Q: What does HSE06 give for the point defect Os_Ga in GaP (charge 0, spin 1/2, about C3v symmetry, nucleus: Os with 4 P at 2.27 to 2.30 Å, part of the defect and with the most spin) (remark: transition-metal guests' couplings missed their lab check; much of the isotropic part may be the PAW potential's error; the PAW potential made test molecules' isotropic parts too large; the orbital term is left out, and may be large; the isotropic part lacks core polarization; in a test radical the isotropic part was over 25% off the all-electron value)?
A: The ¹⁸⁹Os isotropic hyperfine coupling constant is -106 MHz.